{"formula": "monoclinic HfO₂", "case": "zirconium incorporated on the hafnium sublattice paired with hydrogen in an interstitial position, M_tot = 0 μ_B at q = +1, M_tot = 1 μ_B at q = 0", "xc": "r²SCAN", "remark": "one charge is never the lowest (negative U); from an extrapolated curve; such values missed their lab check", "Franck–Condon energy E_FC in final charge state 0, from the ground-state geometry of initial charge state +1 [eV]": 0.64, "mean number of phonons emitted (Huang–Rhys factor) on relaxing in charge state 0 from the charge +1 geometry": 14}